Computed values

| Compound | Space group | System | Functional | Remark | Result |
|---|---|---|---|---|---|
| HfZrO4 | Pc | C on O's site next to Sr on Hf's site, polar orthorhombic phase, Hf and Zr in alternate (001) planes, charge -1, spin 1/2, on the O site with 2 Hf and 1 Zr at a mean 2.11 Å, about C1 symmetry, nucleus: O with 2 Zr at 2.05 to 2.18 Å and 1 Hf at 2.12 Å, 2.83 Å from the atom with the most spin | DD-PBE0 on HSE06 geometries | - | ¹⁷O isotropic hyperfine coupling constant -12.6 MHz; anisotropic part b of the ¹⁷O hyperfine interaction (A∥ = a_iso + 2b) -3.68 MHz; eQV_zz/h at the ¹⁷O nucleus 1.98 MHz; spin density integrated over the atom's Voronoi cell 0.026 electrons |
| corundum (Al₂O₃) | - | ruthenium-on-aluminum substitution, charge +1, spin 1, about C1 symmetry, nucleus: O with 3 Al at 1.85 to 2.00 Å and 1 Ru at 1.96 Å, 1.96 Å from the atom with the most spin | r²SCAN on HSE06 geometries | in a test radical the isotropic part was over 25% off the all-electron value | ¹⁷O isotropic hyperfine coupling constant -6.39 MHz; anisotropic part b of the ¹⁷O hyperfine interaction (A∥ = a_iso + 2b) -6.69 MHz |
| polar orthorhombic HfO₂ | Pca2₁, no. 29 | magnesium-on-hafnium substitution neighboring a fluorine-on-oxygen substitution, charge 0, spin 1/2, on the O site with 3 Hf at a mean 2.10 Å, about C1 symmetry, nucleus: O with 3 Hf at 2.05 to 2.14 Å, 2.76 Å from the atom with the most spin | DD-PBE0 on HSE06 geometries | this charge is never the stable one; the electron may be partly the host's own | ¹⁷O isotropic hyperfine coupling constant -5.29 MHz; anisotropic part b of the ¹⁷O hyperfine interaction (A∥ = a_iso + 2b) -4.40 MHz; eQV_zz/h at the ¹⁷O nucleus 2.30 MHz; spin density integrated over the atom's Voronoi cell 0.023 electrons |
| monoclinic ZrO2 | P21/c | Hf on Zr's site next to Ti on Zr's site, charge -1, spin 1/2, about C1 symmetry, nucleus: O with 1 Hf at 2.12 Å, 1 Ti at 2.18 Å and 2 Zr at 2.23 Å, 2.18 Å from the atom with the most spin | HSE06 hybrid DFT | - | ¹⁷O isotropic hyperfine coupling constant 1.57 MHz; anisotropic part b of the ¹⁷O hyperfine interaction (A∥ = a_iso + 2b) -2.08 MHz; eQV_zz/h at the ¹⁷O nucleus 0.72 MHz; EFG asymmetry parameter η 0.65; spin density integrated over the atom's Voronoi cell 0.014 electrons; p-projected spin magnetization within the atom's PAW sphere 0.001 electrons |